- BaSr₄Au₂O₈ (space group I4/mmm, No. 139), N_O: r2SCAN with HSE06 band edges number of unpaired electrons in the +1 charge state 2, number of unpaired electrons in the 0 charge state 1, number of unpaired electrons in the -1 charge state 0.00
- ScAl₃C₃ (space group P6₃/mmc, No. 194), Cᵢ: r2SCAN with HSE06 band edges 0–0 transition energy for hole capture starting from charge state +3 0.45 eV, lattice reorganization energy λ (h⁺ capture, initial q = +3) 0.30 eV, average phonon energy for hole capture in charge state +3 61 meV, lower-bound estimate of the Huang–Rhys parameter S for hole trapping in charge state +3 5.0, classical barrier ΔEb for non-radiative hole capture in the +3 charge state 0.02 eV
- 3C-SiC (space group F-43m), Al on Si's site next to a vacancy of Si: HSE06 (remark: Al_Si–v_Si can rearrange into a lower defect; shallow levels aren't counted) lowest stable charge state -2 e
- delafossite EuCuO₂, (0001) surface plane, top layer half a plane of Cu, then O: r²SCAN vacuum work function 4.44 eV
- devitrite (Na₂Ca₃Si₆O₁₆), Siᵢ: r2SCAN with HSE06 band edges number of unpaired electrons in the +4 charge state 0.00, number of unpaired electrons in the +2 charge state 0.00, number of unpaired electrons in the 0 charge state 0.00, number of unpaired electrons in the -1 charge state 1, number of unpaired electrons in the -2 charge state 0.00
- LiBaF3 (space group Pm-3m), neutral F vacancy, F-rich: r²SCAN formation energy without structural relaxation 7.00 eV, change in total magnetization 1 Bohr magnetons
- GdIn₃ (space group Pm3̄m, No. 221), (110) surface plane, top layer half a plane of In, then GdIn: r²SCAN change in distance of the outermost In atoms from the slab midplane on relaxation -0.13 Å
- Mg₆TiO₈ (space group Fm3̄m, No. 225), Mgᵢ, under the most favorable growth conditions for the defect: r2SCAN with HSE06 band edges (remark: further charges may be stable) E_form at the VBM (q = +2) -8.52 eV, E_form at the VBM (q = +1) -4.74 eV
- magnesium niobate (MgNb₂O₆) (space group P4₂/mnm, No. 136), (100) surface plane, top layer 3 O, then MgNb₂: r²SCAN theoretical surface band gap 2.62 eV
- LaZn3As3 (space group Pnma), interstitial H, in the growth that favours it most: r2SCAN with HSE06 band edges E_form at the VBM (q = +1) 1.25 eV, E_form at the VBM (q = 0) 1.68 eV, E_form at the VBM (q = -1) 2.13 eV
- zircon-type yttrium arsenate, F_O: r2SCAN with HSE06 band edges (remark: further charges may be stable) transition level ε(1-/1+) measured from the VBM 3.58 eV, transition level ε(1-/1+) measured down from the CBM 2.53 eV
- Sr₃Al₃Ge₂SbO₁₄ (space group P321, No. 150), V_O, Wyckoff 2d, x = 1/3, y = 2/3, z = 0.82: r2SCAN with HSE06 band edges (remark: further charges may be stable) 0–0 transition energy for electron capture starting from charge state +2 3.06 eV, dFC (electron capture, initial charge state +2) 2.66 eV, mean energy of the phonons coupled to electron capture by a center of charge +2 17 meV, lower limit of the Huang-Rhys parameter for electron capture at q = +2 152.3, classical energy barrier to non-radiative electron capture by the defect in charge state +2 0.02 eV
- Na₂Ni(SeO₄)₂·2H₂O (space group P1̄, No. 2), (001) surface plane, top layer O₂H, then H: r2SCAN+U surface energy 0.24 J/m²
- Sr₂ZnF₆ (space group Cmce, No. 64), (010) surface plane, top layer F, then Zn and, on the other side, top layer F, then Sr: r²SCAN empty surface state depth below EC 1.19 eV, mean direction-averaged surface stress (tensile positive) 1.6 N/m
- aluminum arsenide (AlAs), vacancy-assisted diffusion of substitutional Si on Al sites, q=-2: RPA+ on HSE06's orbitals (remark: this method missed its lab check) 3D migration barrier 2.43 eV
- La5Ni6In11 (space group Cmmm), (100) surface, ending in In over 2 La: r²SCAN isotropic surface stress f (tensile positive) 2.0 N/m